Zr2OsCo [R-3m], -3% biaxial strain in the (110) plane
functional: hybrid DFT (HSE06)
remark: not the ground state
mean atomic volume: 16.7 Å^3/atom

ZrSi7C3Ge5 [R3m]
functional: DFT (r2SCAN)
mean atomic volume: 17.8 Å^3/atom

CoNi2 [Cmcm]
functional: HSE03
mean atomic volume: 11.1 Å^3/atom

indium selenide bromide [P3m1]
functional: vdW-DF3-opt1
mean atomic volume: 27.8 Å^3/atom